First-principles data

When gaseous MnCpF (name: (cyclopentadienyl)fluoromanganese) is calculated with PBE0-D3(BJ)//ωB97X-D3(BJ) (remark: not checked against measurements), the ionisation energy (vertical) is 8.36 eV, the first adiabatic ionization energy is 8.12 eV and the E(neutral) − E(anion) with both at the neutral equilibrium geometry is 0.14 eV.
We ran RPBE-D3//r²SCAN+rVV10 on AlEt3 adsorbed on bare Ge(100), with buckled dimers (p(2×2)) (coverage 0.78 per nm², intact) (remark: the same calculation in r2SCAN+rVV10 missed its lab check; counts from the monomer, though the vapour can be largely dimers; at best metastable, as a reacted form is lower in r2SCAN+rVV10) and found that its adsorption energy (negative if bound) is -0.97 eV.
We ran rev-vdW-DF2//r²SCAN+rVV10 on MoF6 adsorbed on Si0.5Ge0.5(100)-(2×1), with one H on each dimer atom (coverage 0.82 per nm², reacted: split into MoF4 (on Si) and 2 × F (on Si), 2 Mo-F bonds opened) (remark: not checked against measurements; one random arrangement of the alloy; other products may be lower) and found that its reactive adsorption energy relative to the gas-phase molecule (negative = exothermic) is -1.12 eV.
When migration of the indium interstitial in alpha-Al₂O₃ [R3̄c] (path: the lowest for long-range travel along one line, charge +1) is calculated with HSE (remark: a rival form or path lies close; not checked against measurements), the ΔVm (> 0 if the migration barrier rises under compression) is 2.6 Å^3, the dE_m/dε for in-plane biaxial strain, (001) plane (ε > 0 in tension) is -309 meV/%, the minimum strain derivative of the migration barrier over orientations, uniaxial stress along [100] (tensile strain positive) is -163 meV/% and the (∂Em/∂ε)_max over orientations, uniaxial stress along [100], tension positive is -10 meV/%.
We ran HSE on interstitial H in diamond cubic Si [Fd-3m] (net spin 0 μB at charge +1 and 1 μB at charge 0) (remark: one charge is never the lowest (negative U); from an extrapolated curve; such barriers missed their lab check, and real ones can be far lower) and found that its classical electron trapping barrier from configuration-coordinate potential energy curves, defect charge +1 before capture is 0.15 eV.
When a Ga atom (bonded to 5 O; 3.95 Å from the defect) at interstitial H (charge -1; as H on metal; nearest metals In at 1.8 Å, Ga at 2.7 Å, Ga at 2.7 Å, Zn at 2.8 Å and Zn at 2.9 Å) in amorphous In-Ga-Zn oxide (In:Ga:Zn = 1:3:2) is calculated with r²SCAN (remark: such values missed their lab check; a learned potential made the glass; usually not the lowest form at this charge), the quadrupole interaction constant C_Q of the ⁷¹Ga nucleus is 22.6 MHz and the EFG asymmetry parameter η is 0.14.
We ran optB88-vdW//rev-vdW-DF2 on the reaction Ti(CH3)2Cp2(g) + 7 AlH3(N(CH3)3)(g) → Al3Ti(s) + 2 AlCp(g) + 2 AlH2(CH3)(g) + 7 N(CH3)3(g) + 17/2 H2(g) (remark: this method missed its lab check, putting depositions too far uphill) and found that its reaction energy from total electronic energies is 4.68 eV, its reaction free energy at 200 °C with each gas at 1 bar is -3.22 eV, its reaction free energy at 300 °C with each gas at 1 bar is -4.73 eV and its reaction free energy at 400 °C with each gas at 1 bar is -6.23 eV.
When an adlayer of atomic F on Al-terminated γ-TiAl(110) (1.37 nm² cell) is calculated with r²SCAN+rVV10//rev-vdW-DF2 (remark: not checked against measurements; the surface itself rearranges; at best metastable in rev-vdW-DF2; lies above a mixture of thinner and denser layers in rev-vdW-DF2; may be far too high, as forms that rebuild the surface were set aside; the slab's lower magnetic state isn't used), the mean formation energy per adsorbate at 21.2 per nm², against F₂(g) is -4.67 eV.
We ran r²SCAN ΔSCF on r²SCAN+rVV10 geometries on a C atom (bonded to 3 H and C; one of 2 alike) of intact adsorbed acetylacetone (enol) on clean c-TaN(100) with a distorted structure (at a coverage of 0.65/nm²) (remark: not checked against measurements; the thin slab distorts; the surface is metastable, as it has a lower form; the slab is probably too thin, so it may be 0.4 eV off; at best metastable, as a reacted form is lower) and found that its core-level C 1s binding-energy shift (relative to C bonded to 3 H and C in gaseous Hacac, 1.49 Å from its heavy neighbour, after adding the adsorbate-free surface's work function) is -2.58 eV, its initial-state part of the C 1s shift (relative to C bonded to 3 H and C in gaseous Hacac, 1.49 Å from its heavy neighbour, after adding the adsorbate-free surface's work function) is -0.51 eV and its final-state (screening) part of the C 1s shift (relative to C bonded to 3 H and C in gaseous Hacac, 1.49 Å from its heavy neighbour, after adding the adsorbate-free surface's work function) is -2.07 eV.
We ran r²SCAN-D4//ωB97X-D3(BJ) on the gas-phase ion-pair dissociation e⁻ + CF₂ClCF₂Cl → CF₂ClCF₂⁺ + Cl⁻ + e⁻ (parent molecule: 1,2-dichlorotetrafluoroethane) (remark: not checked against measurements) and found that its thermochemical threshold at 0 K is 8.81 eV.
When an O atom (bonded to 4 In; 3.46 Å from the defect) at an O vacancy (charge 0; the missing O was bonded to 1 In and 2 Zn; nearest metals In at 1.7 Å, Zn at 1.7 Å, Zn at 2.9 Å, Ga at 3.1 Å and Ga at 3.3 Å) in reduced-density amorphous InGaZnO₄ (ρ = 5.24 g cm⁻³) is calculated with r²SCAN (remark: not checked against measurements; a learned potential made the glass; with the core hole its sign may differ), the O 1s binding energy shift without final-state effects, relative to the O average in the defect-free film is 0.03 eV and the initial-state O 1s core-level shift (CLS) from the same atom's binding energy in the pristine structure is -0.29 eV.
We ran DD-RSH-CAM on the point defect Wᵢ in monoclinic ordered Ga₀.₁₂₅Al₀.₈₇₅N [Cm] (ordered phase of the alloy) (remark: a lower state may be missing; spin-orbit coupling matters here, and is left out; less sure for a partly filled d or f shell; this method missed its lab check) and found that its (2+/+) double donor level above the valence band is 3.65 eV, its (2+/+) double donor level below the conduction band is 2.34 eV, its (+/0) donor level above the valence band is 4.34 eV and its (+/0) donor level below the conduction band is 1.65 eV.
We ran ωB97M-V//ωB97X-D3(BJ) on the protolytic elimination of HCl from WOCl₄ + H₂O₂ to form WO(OOH)Cl₃ in the gas phase (remark: this method missed its lab check on transition metals' reaction enthalpies) and found that its 298 K reaction enthalpy is -17.9 kJ mol⁻¹, its Gibbs free energy of reaction at 100 °C and 1 bar is -13.2 kJ mol⁻¹, its Gibbs free energy of reaction at 200 °C and 1 bar is -12.2 kJ mol⁻¹, its Gibbs free energy of reaction at 300 °C and 1 bar is -11.3 kJ mol⁻¹ and its Gibbs free energy of reaction at 400 °C and 1 bar is -10.6 kJ mol⁻¹.
We ran LDA on Be-Sn co-doped wurtzite GaN with 8.33% Be and 8.33% Sn on the cation sites (0 GPa, Ga₄₀Be₄Sn₄N₄₈ quasirandom supercell, single configuration) (remark: not checked against measurements) and found that its kt² is 1.8 %.
We ran transition-state theory on rev-vdW-DF2//r²SCAN+rVV10 on the reaction Mo(NtBu)2(NMe2)2 → Mo(NtBu)(NMe2)2* + NtBu* (Mo(NtBu)2(NMe2)2 = bis(tert-butylimido)bis(dimethylamido)molybdenum) at a full inhibitor layer of acetylacetone (enol) (bound by Hacac → C5H7O2* + ½ H2; 3.3 per nm²), less one molecule per cell, on bare (110) face of molybdenum (lateral cell area 1.54 nm², under 10 Pa of gas) (remark: not checked against measurements; from a constrained structure, not a true saddle; its electronic state is in doubt; with estimated vibrations) and found that its log10 of the first-order rate constant for reaction of the adsorbed species, in s⁻¹, at 250 °C is -35.9.
We ran HSE on a C atom (bonded to 2 O at 1.37 to 1.39 Å and 2 Si at 1.90 to 1.92 Å; bonded to the added O; 0.5 Å into the 4H-SiC from the interface at the C face (000-1) of 4H-SiC) at interstitial O (charge 0; 0.5 Å into the 4H-SiC from the interface at the C face (000-1) of 4H-SiC) in a stack of nitrided SiO2 on the polar faces of 4H-SiC (remark: one small model of the interface; a lower structure may be missing) and found that its ground-state C partial charge from intrinsic atomic orbitals is -0.09 e.